OH-terminated m-HfO<sub>2</sub>(001) (7.6 bridging OH nm⁻²), surface Hf atom (bonded to 6 O, and to O of the adsorbate; 1.1 Å below the adsorbate-free surface's top heavy atom) beside reacted hexafluoroacetylacetone (enol) (split into C5HF6O2 (on Hf) and H (on O)), coverage 0.95 per nm² | PBEsol ΔSCF on r²SCAN+rVV10 geometries (remark: its lab check passed, but had no case like this; its calibration, in a metal, may not carry over; other products may be lower; less sure for a transition metal in a compound) | E<sub>B</sub>(Hf 4f7/2) (adsorbate-free surface E<sub>vac</sub> = 0, calibrated to one experimental line): 21.42 eV